{"formula": "Al2O3 covered by Pd", "xc": "DFT (r2SCAN)", "remark": "a learned potential made the glass", "vacuum work function of the separated metal slab [eV]": 4.96, "unrelaxed work of adhesion [J/m²]": 1.02}
{"formula": "Al2O3 covered by ScY", "xc": "DFT (r2SCAN)", "remark": "a learned potential made the glass", "vacuum work function of the separated metal slab [eV]": 2.98, "unrelaxed work of adhesion [J/m²]": 4.63}
{"formula": "HfSiO4 covered by Pt3Hf", "xc": "DFT (r2SCAN)", "remark": "a learned potential made the glass", "vacuum work function of the separated metal slab [eV]": 4.56, "unrelaxed work of adhesion [J/m²]": 1.19}
{"formula": "HfO2 covered by CaNb", "xc": "DFT (r2SCAN)", "remark": "a learned potential made the glass", "vacuum work function of the separated metal slab [eV]": 2.90, "unrelaxed work of adhesion [J/m²]": 2.76}